Calculated properties

tetragonal La2Ni3CuGe4 (lanthanum nickel copper germanide) (P-4m2) | r²SCAN | permittivity at 633 nm (ε1): 0.29 | permittivity at 633 nm (ε2): 11
cubic Ni-Ir-Ga compound Ni2IrGa (F-43m) | r²SCAN | magnetisation: 0.28 T | spin polarisation at Fermi level: -78 %